## hexagonal ruthenium(0001) on a cubic boron phosphide (110) substrate
r2SCAN+rVV10 results
remark: this method failed a lab check: work of separation
separation work: 3.44 J/m2

## cubic Co2MnSi(110) on a tetragonal neodymium oxychloride (001) substrate
r2SCAN+rVV10 results
remark: this method failed a lab check: work of separation
separation work: 0.363 J/m2

## hexagonal gallium nitride (11-20) on a monoclinic Y2MoO6(010) substrate, fit 2
r2SCAN+rVV10 results
separation work: 2.34 J/m2
closest atomic contact across the interface: 1.82 Å
interface dipole potential: 0.0647 eV

## tetragonal barium tungstate (001) on a tetragonal BaCu2O2(001) substrate
r2SCAN+rVV10 results
separation work: 0.922 J/m2
closest atomic contact across the interface: 1.90 Å
interface dipole potential: 0.435 eV

## cubic silver bromide (100) on a tetragonal Ba2ZrO4(001) substrate, fit 2
r2SCAN+rVV10 results
separation work: 0.698 J/m2
closest atomic contact across the interface: 2.17 Å
interface dipole potential: 2.18 eV

## monoclinic yttrium tantalate (010) on a monoclinic yttrium niobate (010) substrate
r2SCAN+rVV10 results
separation work: 2.09 J/m2
closest atomic contact across the interface: 2.34 Å
interface dipole potential: 0.110 eV

## cubic silver(110) on a hexagonal manganese bismuth (10-11) substrate, fit 3
r2SCAN+rVV10 results
separation work: 1.86 J/m2
closest atomic contact across the interface: 2.65 Å
contact potential difference: 0.635 eV

## cubic magnesium oxide (100) on a tetragonal iron trigallide (001) substrate, fit 3
r2SCAN+rVV10 results
separation work: 0.758 J/m2
closest atomic contact across the interface: 1.96 Å
interface dipole potential: -1.55 eV

## tetragonal titanium aluminide (101) on an orthorhombic molybdenum trioxide (100) substrate
r2SCAN+rVV10 results
remark: this method failed a lab check: work of separation
separation work: 3.44 J/m2

## Fm-3m SrO(100) on I4/mmm Sr4P2O(001)
r2SCAN+rVV10 results
separation work: 0.587 J/m2
closest atomic contact across the interface: 2.51 Å
interface dipole potential: -1.15 eV

## P63mc AlN(11-20) on C2/c Nb2O5(100)
r2SCAN+rVV10 results
separation work: 2.65 J/m2
closest atomic contact across the interface: 1.81 Å
interface dipole potential: -1.23 eV

## hexagonal Pt2B(10-10) on a hexagonal aluminum nitride (10-10) substrate
r2SCAN+rVV10 results
remark: this method failed a lab check: work of separation
separation work: 2.47 J/m2

## cubic titanium nitride (100) on a hexagonal SrAg5(10-10) substrate
r2SCAN+rVV10 results
separation work: 1.15 J/m2
closest atomic contact across the interface: 2.44 Å
contact potential difference: -1.33 eV

## Fm-3m ThP(100) on I41/a BaWO4(001)
r2SCAN+rVV10 results
remark: this method failed a lab check: work of separation
separation work: 1.10 J/m2

## monoclinic Ni3Sn4(001) on a cubic calcium sulfide (100) substrate
r2SCAN+rVV10 results
remark: this method failed a lab check: work of separation
separation work: 0.726 J/m2

## hexagonal boron nitride (0001) on a rhombohedral nickel bromide (0001) substrate
r2SCAN+rVV10 results
separation work: 0.297 J/m2
closest atomic contact across the interface: 3.39 Å
interface dipole potential: -0.0875 eV

## Cmc21 Al4CO4(110) on Pmc21 AlGaN2(010) [wurtzite (10-10)]
r2SCAN+rVV10 results
separation work: 1.25 J/m2
closest atomic contact across the interface: 1.89 Å
interface dipole potential: 1.23 eV

## P-3m1 Tm2O2S(0001) on Cmcm Ta3N5(001)
r2SCAN+rVV10 results
separation work: 1.56 J/m2
closest atomic contact across the interface: 2.03 Å
interface dipole potential: 0.345 eV

## Ia-3 Ho2O3(100) on P63mc GaN(11-20)
r2SCAN+rVV10 results
separation work: 1.29 J/m2
closest atomic contact across the interface: 1.82 Å
interface dipole potential: -0.0328 eV

## tetragonal iridium oxide (100) on a tetragonal zirconia(100) substrate
r2SCAN+rVV10 results
remark: this method failed a lab check: work of separation
separation work: 2.16 J/m2

## hexagonal thulium(10-11) on a cubic ScPtSb(110) substrate
r2SCAN+rVV10 results
remark: this method failed a lab check: work of separation
separation work: 2.51 J/m2

## Fm-3m Ir2P(100) on Fm-3m Fe3Si(100), fit 2
r2SCAN+rVV10 results
separation work: 6.68 J/m2
closest atomic contact across the interface: 2.52 Å
contact potential difference: 0.820 eV

## tetragonal tantalum dioxide (100) on a tin selenide (100) (Pnma) substrate
r2SCAN+rVV10 results
remark: this method failed a lab check: work of separation
separation work: 0.208 J/m2

## cubic iridium(100) on a cubic titanium nitride (100) substrate
r2SCAN+rVV10 results
separation work: 3.24 J/m2
closest atomic contact across the interface: 2.05 Å
contact potential difference: 2.95 eV